Calculated properties

Calculations on GaLa6Te5 in P-3m1 with r2SCAN+D4 yield a bulk modulus of 56 GPa.

Calculations on LuO6RbZr2 in R-3 with r2SCAN yield a bulk modulus of 54 GPa.

Calculations on BGa8Ir4 in I41/acd with r2SCAN yield a bulk modulus of 182 GPa.

Calculations on Cu2Mg3 in C2/m with LDA yield a bulk modulus of 63 GPa.

Calculations on O7Si4Te in Cm with r2SCAN+rVV10 yield a bulk modulus of 24 GPa.

With r2SCAN+rVV10, we obtain for Na3SiTe3 in P21/c a bulk modulus of 21 GPa.

With r2SCAN, we obtain for AlCuNi5Pt10Zn3 in Pm a bulk modulus of 218 GPa.

With r2SCAN, we obtain for sodium metasilicate (Na2SiO3) in Cmc21 a bulk modulus of 69 GPa.

With r2SCAN, we obtain for BaLaN2O3SiY in Fmmm a bulk modulus of 126 GPa.

With r2SCAN+D4, we obtain for GaPt2Se6 in C2/m a bulk modulus of 57 GPa.

Calculations on V7Mn6Fe2 in P4/mmm with r2SCAN yield a bulk modulus of 99 GPa.

With r2SCAN, we obtain for ThAl4C4 in I4/m a bulk modulus of 172 GPa.

Calculations on iron microcline (FeKO8Si3) with r2SCAN+U yield a bulk modulus of 56 GPa.

With r2SCAN+rVV10, we obtain for ClFGa4La3 in R3m a bulk modulus of 65 GPa.

With r2SCAN, we obtain for NaO3Ru in P-31c a bulk modulus of 86 GPa.

Calculations on Al4Ni3O9 in C2/m with r2SCAN yield a bulk modulus of 200 GPa.